Calculated properties

Crystal & Space group & System & Theory & Remark & Result \\
\hline
sapphire (aluminum oxide) & - & Zr substitutional on Al neighboring a C substitutional on O, in its lowest form at each charge & HSE06 & not checked against measurements & ΔE_form at ε_vol = -1.5% (hydrostatic), q = -1, EF at VBM 428 meV; ΔE_form at ε_vol = +1.5% (hydrostatic), q = -1, EF at VBM -419 meV; change in defect formation energy at -2% biaxial strain in the (001) plane for charge state -1, with the Fermi level at the VBM 956 meV; change in defect formation energy at +2% biaxial strain in the (001) plane for charge state -1, with the Fermi level at the VBM -1121 meV; E_form(ε = -1%) − E_form(ε = 0), uniaxial σ ∥ [100], q = -1, EF = EV, lowest-energy orientation 153 meV; E_form(ε = +1%) − E_form(ε = 0), uniaxial σ ∥ [100], q = -1, EF = EV, lowest-energy orientation -210 meV \\
cubic Y2O3 & Ia-3 & Sc on Y's site, in its lowest form at each charge & HSE06 & the supercell may bias an open shell's anisotropy; not checked against measurements & ΔE_form at ε_vol = -1.5% (hydrostatic), q = +1, EF at VBM -86 meV; ΔE_form at ε_vol = +1.5% (hydrostatic), q = +1, EF at VBM 79 meV; change in defect formation energy at -2% biaxial strain in the (001) plane, most favorable orientation, charge state +1, Fermi level at the VBM -197 meV; E_form(ε = -1%) − E_form(ε = 0), uniaxial σ ∥ [110], q = +1, EF = EV, lowest-energy orientation -46 meV; E_form(ε = +1%) − E_form(ε = 0), uniaxial σ ∥ [110], q = +1, EF = EV, lowest-energy orientation 10 meV \\
B2 RuAl & Pm-3m & P on Ru's site & PBEsol & not checked against measurements & ΔE^f (hydrostatic, ΔV/V0 = -1.5%) 41 meV; ΔE^f (hydrostatic, ΔV/V0 = +1.5%) -51 meV; strain-induced change in formation energy, (001) biaxial strain of -2% -29 meV; strain-induced change in formation energy, (001) biaxial strain of +2% -151 meV; formation energy relative to the unstrained crystal at -1% strain under [100] uniaxial stress -1 meV; formation energy relative to the unstrained crystal at +1% strain under [100] uniaxial stress -21 meV \\
rutile germania & P4₂/mnm, #136 & Tc substitutional on Ge, in its lowest form at each charge & HSE06 & the supercell may bias an open shell's anisotropy; not checked against measurements & ΔE_form at ε_vol = -1.5% (hydrostatic), q = +2, EF at VBM 115 meV; ΔE_form at ε_vol = +1.5% (hydrostatic), q = +2, EF at VBM -114 meV; change in defect formation energy at -2% biaxial strain in the (001) plane for charge state +2, with the Fermi level at the VBM 116 meV; change in defect formation energy at +2% biaxial strain in the (001) plane for charge state +2, with the Fermi level at the VBM -168 meV; change in defect formation energy at -1% strain under uniaxial stress along [100], charge state +2, Fermi level at the VBM 5 meV; change in defect formation energy at +1% strain under uniaxial stress along [100], charge state +2, Fermi level at the VBM -34 meV \\
HZO & Pc, #7 & O vacancy neighboring a La substitutional on Zr, an ordered alloy, in its lowest form at each charge & HSE06 & not checked against measurements & ΔE_form at ε_vol = -1.5% (hydrostatic), q = +1, EF at VBM 162 meV; ΔE_form at ε_vol = +1.5% (hydrostatic), q = +1, EF at VBM -173 meV; change in defect formation energy at -2% biaxial strain in the (001) plane for charge state +1, with the Fermi level at the VBM 207 meV; change in defect formation energy at +2% biaxial strain in the (001) plane for charge state +1, with the Fermi level at the VBM -260 meV; change in defect formation energy at -1% strain under uniaxial stress along [100], charge state +1, Fermi level at the VBM 72 meV; change in defect formation energy at +1% strain under uniaxial stress along [100], charge state +1, Fermi level at the VBM -74 meV \\
wurtzite gallium nitride & P6₃mc, #186 & native N interstitial neighboring a Sc substitutional on Ga, in its lowest form at each charge & HSE06 & not checked against measurements & formation energy relative to the unstrained crystal at -1.5% hydrostatic volume strain, defect charge 0 298 meV; formation energy relative to the unstrained crystal at +1.5% hydrostatic volume strain, defect charge 0 -291 meV; formation enthalpy change of the defect in charge state 0 with -2% equibiaxial strain in the (001) plane 766 meV; formation enthalpy change of the defect in charge state 0 with +2% equibiaxial strain in the (001) plane -757 meV; E_form(ε = -1%) − E_form(ε = 0), uniaxial σ ∥ [100], q = 0, lowest-energy orientation 57 meV; E_form(ε = +1%) − E_form(ε = 0), uniaxial σ ∥ [100], q = 0, lowest-energy orientation -167 meV \\
sinoite (disilicon dinitride oxide) & - & O-on-N antisite defect neighboring a N-on-O antisite defect, in its lowest form at each charge & HSE06 & not checked against measurements & formation energy relative to the unstrained crystal at -1.5% hydrostatic volume strain, defect charge 0 -8 meV; formation energy relative to the unstrained crystal at +1.5% hydrostatic volume strain, defect charge 0 5 meV; formation enthalpy change of the defect in charge state 0 with -2% equibiaxial strain in the (001) plane 75 meV; formation enthalpy change of the defect in charge state 0 with +2% equibiaxial strain in the (001) plane -101 meV; formation energy relative to the unstrained crystal at -1% strain under [100] uniaxial stress, defect charge 0 63 meV; formation energy relative to the unstrained crystal at +1% strain under [100] uniaxial stress, defect charge 0 -64 meV \\
monoclinic hafnia & - & native O interstitial neighboring a S substitutional on O, in its lowest form at each charge & HSE06 & not checked against measurements & ΔE_form at ε_vol = -1.5% (hydrostatic), q = -2, EF at VBM 190 meV; ΔE_form at ε_vol = +1.5% (hydrostatic), q = -2, EF at VBM -146 meV; change in defect formation energy at -2% biaxial strain in the (001) plane for charge state -2, with the Fermi level at the VBM 524 meV; change in defect formation energy at +2% biaxial strain in the (001) plane for charge state -2, with the Fermi level at the VBM -381 meV; change in defect formation energy at -1% strain under uniaxial stress along [100], charge state -2, Fermi level at the VBM 67 meV; change in defect formation energy at +1% strain under uniaxial stress along [100], charge state -2, Fermi level at the VBM -64 meV \\
zincblende gallium phosphide & - & Ga-on-P antisite defect, in its lowest form at each charge & HSE06 & not checked against measurements & ΔE_form at ε_vol = -1.5% (hydrostatic), q = -1, EF at VBM 70 meV; ΔE_form at ε_vol = +1.5% (hydrostatic), q = -1, EF at VBM -72 meV; change in defect formation energy at -2% biaxial strain in the (001) plane, most favorable orientation, charge state -1, Fermi level at the VBM -54 meV; change in defect formation energy at +2% biaxial strain in the (001) plane, most favorable orientation, charge state -1, Fermi level at the VBM -319 meV; E_form(ε = -1%) − E_form(ε = 0), uniaxial σ ∥ [110], q = -1, EF = EV, lowest-energy orientation -83 meV; E_form(ε = +1%) − E_form(ε = 0), uniaxial σ ∥ [110], q = -1, EF = EV, lowest-energy orientation -82 meV \\
bixbyite scandia & - & O vacancy neighboring a Zr substitutional on Sc, in its lowest form at each charge & HSE06 & not checked against measurements & ΔE_form at ε_vol = -1.5% (hydrostatic), q = -1, EF at VBM 66 meV; ΔE_form at ε_vol = +1.5% (hydrostatic), q = -1, EF at VBM -70 meV; change in defect formation energy at -2% biaxial strain in the (001) plane, most favorable orientation, charge state -1, Fermi level at the VBM -47 meV; change in defect formation energy at +2% biaxial strain in the (001) plane, most favorable orientation, charge state -1, Fermi level at the VBM -241 meV; E_form(ε = -1%) − E_form(ε = 0), uniaxial σ ∥ [110], q = -1, EF = EV, lowest-energy orientation -12 meV; E_form(ε = +1%) − E_form(ε = 0), uniaxial σ ∥ [110], q = -1, EF = EV, lowest-energy orientation -59 meV \\
rhombohedral LaAlO3 & R-3c & N on O's site next to a vacancy of Al, in its lowest form at each charge & HSE06 & rough, as the host's stress is far from linear; the supercell may bias an open shell's anisotropy; not checked against measurements & ΔE_form at ε_vol = -1.5% (hydrostatic), q = +1, EF at VBM 105 meV; ΔE_form at ε_vol = +1.5% (hydrostatic), q = +1, EF at VBM -126 meV; change in defect formation energy at +2% biaxial strain in the (001) plane for charge state +1, with the Fermi level at the VBM -318 meV; E_form(ε = -1%) − E_form(ε = 0), uniaxial σ ∥ [100], q = +1, EF = EV, lowest-energy orientation 79 meV; E_form(ε = +1%) − E_form(ε = 0), uniaxial σ ∥ [100], q = +1, EF = EV, lowest-energy orientation -47 meV \\
hafnon (hafnium silicate) & - & Si-on-Hf antisite defect neighboring a F substitutional on O, in its lowest form at each charge & HSE06 & not checked against measurements & ΔE_form at ε_vol = -1.5% (hydrostatic), q = -1, EF at VBM 185 meV; ΔE_form at ε_vol = +1.5% (hydrostatic), q = -1, EF at VBM -202 meV; change in defect formation energy at -2% biaxial strain in the (001) plane for charge state -1, with the Fermi level at the VBM 231 meV; change in defect formation energy at +2% biaxial strain in the (001) plane for charge state -1, with the Fermi level at the VBM -330 meV; E_form(ε = -1%) − E_form(ε = 0), uniaxial σ ∥ [100], q = -1, EF = EV, lowest-energy orientation 53 meV; E_form(ε = +1%) − E_form(ε = 0), uniaxial σ ∥ [100], q = -1, EF = EV, lowest-energy orientation -80 meV \\
wurtzite AlN & P63mc & Ge on Al's site next to Li on Al's site, in its lowest form at each charge & HSE06 & the spin is unsure; not checked against measurements & ΔE_form at ε_vol = -1.5% (hydrostatic), q = +1, EF at VBM 93 meV; ΔE_form at ε_vol = +1.5% (hydrostatic), q = +1, EF at VBM -99 meV; change in defect formation energy at -2% biaxial strain in the (001) plane for charge state +1, with the Fermi level at the VBM 15 meV; change in defect formation energy at +2% biaxial strain in the (001) plane for charge state +1, with the Fermi level at the VBM -69 meV; E_form(ε = -1%) − E_form(ε = 0), uniaxial σ ∥ [100], q = +1, EF = EV, lowest-energy orientation -22 meV; E_form(ε = +1%) − E_form(ε = 0), uniaxial σ ∥ [100], q = +1, EF = EV, lowest-energy orientation -25 meV \\